Calculated properties

PW6B95-D3(BJ)//ωB97X-D3(BJ) (ωB97X-V for some structures) run on gas-phase reaction WCl5 + SiH3NHSiH3 → W(N(SiH3)2)Cl4 + HCl, second reactant: a molecular model of an imide bridge; surface modeled: silicon nitride (remark: not checked against measurements; strong spin-orbit coupling is left out) finished: activation enthalpy ΔH‡ at 298 K for the doublet pathway from isolated reactants = 19.7 kJ/mol
PBE0-D3(BJ) run on the gas-phase reaction Ta(NEtMe)5 + NH3 → Ta(NH2)(NEtMe)4 + HNEtMe (remark: not checked against measurements; the barrier from the reactants' complex may be much higher) finished: ΔH‡ (298 K), one step, relative to separated reactants = 21.9 kJ/mol, activation entropy at 298 K and 1 bar for a single step, relative to separated reactants = -170 J/(mol K)